gaseous AlMe3(NCMe)⁻, doublet, anion of: (acetonitrile)trimethylaluminium / ωB97X-D3(BJ) / Al–C distance (center to ligand): 2.007 Å / Al-N internuclear distance: 1.908 Å / smallest angle subtended at aluminum by two bonded carbon atoms: 111 ° / widest C–Al–C angle: 112 ° / minimum bond angle θ(C–Al–N): 106 ° / widest C–Al–N angle: 109 °
alpha-quartz silicon dioxide (P3221), (H_i + Hf_Si) complex, net spin 1 μB at charge 0 and 0 μB at charge -1, in a metastable form at charge -1 / r2SCAN (remark: one charge is never the lowest (negative U); such values missed their lab check) / structural relaxation energy of the q = 0 state from the atomic positions of the q = -1 state: 1.85 eV / structural relaxation energy of the q = -1 state from the atomic positions of the q = 0 state: 2.03 eV
baddeleyite-type hafnia, C_i center, net spin 0 μB at charge +2 and 1 μB at charge +1 / HSE06 (remark: the host also self-traps holes; such energies were too low in their lab check) / vertical emission energy for radiative capture of a hole by the defect in charge state +1: 1.90 eV / vertical optical transition energy for hole ionization at q = +2: 4.93 eV
a-WO3 surface (4.1 OH nm⁻²) representing the native oxide of tungsten, reaction O-H* + Ru(EtCp)2 → O-Ru(EtCp)* + EtCpH (Ru(EtCp)2 = bis(ethylcyclopentadienyl)ruthenium) at a full inhibitor layer of trimethoxy(propyl)silane (bound by Si(nPr)(OMe)3 + H* → SiC5H13O2* + CH4O; 2.0 per nm²), less one molecule per cell,, 1.46 nm² cell / HSE06-D3(BJ)//r2SCAN+rVV10 (remark: not checked against measurements; one patch of a glass that a learned potential made) / energy of the adsorbed products relative to the separated reactants: -0.05 eV / reaction energy to the fully separated products, referenced to the separated reactants: 0.89 eV
loss of one F atom from adsorbed AlFI to the Al/Ni-terminated NiAl(110) surface, leaving AlI* and F* / RPBE//rev-vdW-DF2 / ETS − EIS, with the adsorbed reactant as initial state: 0.68 eV
gas-phase EI fragmentation RuH(CO)3 + e⁻ → [Ru(CO)3]⁺ + H + 2e⁻ / ωB97M-V//ωB97X-D3(BJ) (remark: not checked against measurements) / 0 K thermochemical threshold energy: 9.94 eV
hydrolytic Si-O cleavage of SiF3-OB(OH)2 (a cluster representing borosilicate glass) by liquid water, 3 further explicit waters, in pure water, associative path / DLPNO-CCSD(T)/CBS//B3LYP-D4 plus ωB97M-V/SMD solvation (remark: this method missed its lab check) / reactant-complex free energy at 25 °C, referenced to the free reactants: 13.4 kJ mol⁻¹ / Gibbs free energy change at 25 °C from the separated reactants to transition state 1 (Si-O bond-forming step): 34.8 kJ mol⁻¹ / G_rel of the 1st intermediate (adduct, T = 25 °C, referenced to separated reactants): 15.2 kJ mol⁻¹ / ΔG of the second intermediate vs. separated reactants (adduct, 25 °C): 17.2 kJ mol⁻¹ / ΔG(separated reactants → H-transfer TS3) at 25 °C: 31.2 kJ mol⁻¹ / ΔG(separated reactants → adduct IM3) at 25 °C: 24.3 kJ mol⁻¹
rutile stannic oxide (P42/mnm), (V_Sn + F_O) complex, charge -3, atom: O with 2 Sn at 1.92 to 1.95 Å, 2.2 Å from the defect / PBEsol ΔSCF on r2SCAN geometries (remark: such values missed their lab check) / O 1s core-level shift relative to the perfect crystal: -2.48 eV
bare Si(100) slab with p(2×2) dimer buckling, O atom (bonded to C, and to Si of the surface) of intact adsorbed HCHO, coverage 0.85 per nm² / HSE06 ΔSCF on r2SCAN+rVV10 geometries / O 1s binding energy (referenced to the vacuum level of the adsorbate-free surface, calibrated to one measured line): 536.14 eV
Rh (rhodium metal) (Fm-3m), freestanding 1.1-nm-thick (111)-oriented thin film, 5 atomic layers, with 8 Cl atoms/nm² adsorbed in an ordered layer on the top face, 300 K, current along [10-1] / PBEsol on rescaled r2SCAN geometries (remark: not checked against measurements; the adsorbed atoms are so close that they probably repel and overlap) / conductance per unit width in the ballistic limit (Fermi energy shifted by -0.2 eV): 23.1 G₀/nm / conductance per unit width in the ballistic limit (Fermi energy shifted by -0.1 eV): 22.0 G₀/nm / conductance per unit width in the ballistic limit (Fermi energy shifted by +0.1 eV): 21.1 G₀/nm / conductance per unit width in the ballistic limit (Fermi energy shifted by +0.2 eV): 21.2 G₀/nm
zinc-blende GeSi (F-43m), Se_Ge center / r2SCAN / selenium Bader net charge at a total defect charge of +2: -0.94 e / selenium Bader net charge at a total defect charge of +1: -0.84 e / selenium Bader net charge at a total defect charge of 0: -0.78 e
amorphous Ta2O5 with 4.7 OH/nm², bis(ethylcyclopentadienyl)ruthenium adsorbed on a full inhibitor layer of acetic acid (bound by AcOH + OH* → C2H3O2* + H2O; 3.9 per nm²), less one molecule per cell,, 1.27 nm² cell, gas at 10 Pa / transition-state theory on rev-vdW-DF2//r2SCAN+rVV10 (remark: not checked against measurements; one patch of a glass that a learned potential made; the slab has a lower form; with estimated vibrations) / log10 of the equilibrium fractional coverage of the molecular (non-dissociated) precursor state at 250 °C, ignoring its reactions: -3.3
H2 adsorbed on Ru(0001) precovered with 2.0 tmm per nm², 1.02 nm² cell, tmm: trimethylenemethane / RPBE//rev-vdW-DF2 (remark: the same calculation in rev-vdW-DF2 missed its lab check on clean surfaces; it may split as it lands) / coverage-induced change in adsorption energy from the clean surface (positive if weaker): 0.09 eV
β-Si3N4 (P63/m), Au on Si's site, charge -1, atom: N with 2 Si at 1.65 Å and 1 Au at 2.22 Å, 2.2 Å from the defect / r2SCAN (remark: the ground state's spin is unsure) / ground-state q_Bader(N): -2.07 e / Bader charge difference Δq of N (defective minus pristine crystal): 0.24 e
Cu (Fm-3m), (775) surface, unreconstructed, vicinal to (111) / r2SCAN+rVV10 on rescaled PBEsol geometries (remark: not checked against measurements) / E_vac − EF: 4.8 eV; vs measured: Cu (fcc, Fm-3m): work function = 4.4 eV (polycrystal)
aqueous germanium–germanium bond oxidation in the Ge(GeH3)3–GeH3 cluster model of Ge with peracetic acid as the oxidant, 3 further explicit waters, etchant at 1 mol/L, one-step oxidation / ωB97M-V/SMD//B3LYP-D4 (remark: this method missed its lab check; probably too high, as this functional overestimates saddles with a long O-O bond) / electronic energy of the transition state relative to the separated reactants (2 Ge-O bonds form, Ge-Ge breaks and O-O breaks): 98.6 kJ/mol
sublimation 1/2 Al2(C7H17N2O)2(Me)4(s) → AlC9H23N2O(g) (C7H17N2O has SMILES CN(C)CC([O-])CN(C)C), molecular crystal, space group P-1, 1 formula unit per primitive cell, hypothetical packing copied from the In analogue, an ordered model of a disordered crystal / PBE0-D4//rev-vdW-DF2 (remark: the same calculation in rev-vdW-DF2 missed its lab check on differences between like compounds) / magnitude of the static lattice energy (vibrations neglected): 122.5 kJ mol⁻¹ / enthalpy of sublimation at 298 K, estimated as the static sublimation energy minus 2RT: 117.6 kJ mol⁻¹
IrSi (iridium monosilicide) (Pnma), C bound to the Si vacancy, C next to 4 Ir / r2SCAN / smallest ħω of the three localized C modes in a rigid host lattice: 44 meV / ħω_2 of C in the frozen host (ω1 ≤ ω2 ≤ ω3): 60 meV / energy of the highest of the three local vibrational modes of C in a frozen host lattice: 79 meV
amorphous InGaZnO4, O atom (bonded to 1 In, 2 Ga and 1 Zn; 3.41 Å from the defect) at interstitial H (charge -1; as a hydroxyl; nearest metals Zn at 2.5 Å, Zn at 2.5 Å, Ga at 2.7 Å, In at 2.9 Å and Ga at 3.0 Å) / HSE06 on r2SCAN geometries (remark: such values missed their lab check; a learned potential made the glass; it may ionize in a larger cell; metals trap two of the electrons, and in HSE06 such forms are almost never as stable as charge +1) / ¹⁷O C_Q: -3.17 MHz
aqueous conversion of [Cu(C3H2O4)2(H2O)]³⁻ (T-shaped, singlet, ligand bound by 2 carboxyl O) to [Cu(C3H2O4)2]³⁻ (tetrahedral, singlet, ligand bound by 4 carboxyl O), balanced by liquid water; ligand, in any protonation state: malonate / ωB97M-V/SMD//B3LYP-D4 with no outer waters (remark: not checked against measurements) / standard Gibbs free energy change at 25 °C: -6.2 kJ mol⁻¹
IrAl (Pm-3m), freestanding [100]-oriented nanowire, 0.59 nm in diameter,, 6 atoms per repeat, as Al3Ir3 / PBEsol + non-self-consistent spin-orbit coupling on rescaled r2SCAN geometries (remark: functionals differ widely on its moments; its moments gain little, and may vanish with more k-points) / N(EF): 0.880 states/(eV atom)
Ga DB (As_2O back-bonded) near Al2O3/In0.5Ga0.5As(001) with cation termination, 0.5 Å into the In0.5Ga0.5As from interface 2, the lower cation-terminated (001) face of In0.5Ga0.5As against Al2O3, total charge 0, reaction: Ga• + H2 → Ga-H + H / r2SCAN (remark: one path at one site in one model; the released atom ends up bonded, not free; the end is hardly a minimum; only H's modes are counted; not checked against measurements) / forward-barrier shift from zero-point motion with hydrogen: -0.091 eV / zero-point energy correction to the forward activation energy, with deuterium: -0.065 eV / zero-point energy correction to the reverse barrier for hydrogen: -0.055 eV / ZPE correction to the reverse activation energy (D): -0.039 eV / zero-point energy contribution to ΔE of reaction, with hydrogen: -0.036 eV / difference in zero-point energy between products and reactants, with deuterium: -0.026 eV
wurtzite ZnO with Mg on 33.3% of the cation sites, (0001) film at +2% biaxial strain, one quasi-random Zn32Mg16O48 cell / r2SCAN (remark: the same calculation in r2SCAN+rVV10 missed its lab check) / εxx^∞ (x ⊥ c): 3.66 / electronic contribution-only relative permittivity ε∞,33, 3 ∥ c: 3.70
gas-phase reaction InCl2(NEt2) → InHCl2 + EtN=CHMe / ωB97M(2)//PBE0-D3(BJ) (remark: not checked against measurements) / one-step enthalpic barrier at 298 K: 142.5 kJ mol⁻¹
amorphous In-Ga-Zn oxide (In:Ga:Zn = 5:1:6), O atom (bonded to 2 In and 1 Zn; to 2 In and 2 Zn without the defect; 2.21 Å from the defect) at an O vacancy holding two H (charge +2; as one H on metal and a hydroxyl; the missing O was bonded to 1 In, 1 Ga and 1 Zn; nearest metals Zn at 1.7 Å, Ga at 2.0 Å, In at 2.8 Å, Zn at 3.3 Å and Zn at 3.3 Å) / LAK on r2SCAN geometries (remark: such values missed their lab check; a learned potential made the glass) / ¹⁷O C_Q: 4.63 MHz
bare Mo(110), C atom (bonded to 3 H and Al, and to Mo of the surface) of intact adsorbed AlMe2(OiPr), coverage 0.89 per nm² / RPBE ΔSCF on r2SCAN+rVV10 geometries (remark: its lab check passed, but had no case like this; at best metastable, as a reacted form is lower) / binding energy of the C 1s photoemission line (zero at the Fermi level, calibrated using one measured line): 283.56 eV
O-vacancy defect in a-In-Ga-Zn-O of metal composition In:Ga:Zn = 2:3:1 (atomic), 174-atom sample no. 4 / HISS + transition-state theory with r2SCAN prefactors (remark: a learned potential made the glass; not checked against measurements; the highest saddle's energy is only estimated; corrected for the glass's own relaxation) / Arrhenius Ea of defect diffusivity D, charge +2, 100–400 °C: 1.31 eV / log₁₀(D₀ / cm² s⁻¹) for charge state +2, 100–400 °C: -0.2
Sr substituting for Zr at the 180° domain wall on (010) in ferroelectric orthorhombic (Pca2_1) ZrO2, with the tetragonal pattern reversed and the polar layers in register, which is locally Pbca, charge -2, defect at (0, 0, 0) of the non-polar parent's cell, one defect per 54 Å² of wall / PBEsol on r2SCAN+rVV10 geometries (remark: not checked against measurements; uncorrected for its images' field, which can attract the wall) / Eb to the domain wall (positive if attractive): 0.100 eV / abs(ΔE) between the two domains: 0.000 eV
sudburyite (palladium antimonide) (P63/mmc), r2SCAN structure / r2SCAN + Boltzmann transport with a constant mean free path (remark: this method missed its lab check) / Hall carrier density at 295 K from the absolute value of the average Hall coefficient: 6.55 ×10²² cm⁻³ / Hall mobility per nm of mean free path at 295 K: 0.927 cm²/Vs
substitutional N on the O site in amorphous Ga-Zn-O (Ga:Zn = 1:1), at an O site originally bonded to Ga at 1.83 Å, Ga at 1.88 Å, Zn at 1.99 Å / HSE06 (relaxed in HSE06) (remark: a learned potential made the glass; not checked against measurements, and a related check on crystals missed; one site in one model) / O-vacancy filling reaction energy vs. ½N2 (q_empty = 0, q_filled = -1, EF at CBM, favorable below zero): -1.09 eV / O-vacancy filling reaction energy vs. ½N2 (q_empty = +2, q_filled = -1, EF at CBM, favorable below zero): -2.51 eV
gas-phase dissociation SnCl4(SMe2)⁻ → SnCl3(SMe2)⁻ (as loosely held pieces) + Cl / ωB97M-V//ωB97X-D3(BJ) (remark: not checked against measurements) / dissociation energy at 0 K: 1.90 eV
isolated neutral Be–Ge atom pair, lowest electronic state found / scalar-relativistic r2SCAN / HOMO eigenvalue at an interatomic distance of 0.35 Å: -8.04 eV / HOMO eigenvalue at an interatomic distance of 0.4 Å: -7.87 eV / HOMO eigenvalue at an interatomic distance of 0.45 Å: -7.60 eV / HOMO eigenvalue at an interatomic distance of 0.5 Å: -7.29 eV / HOMO eigenvalue at an interatomic distance of 0.6 Å: -6.86 eV / HOMO eigenvalue at an interatomic distance of 0.7 Å: -6.63 eV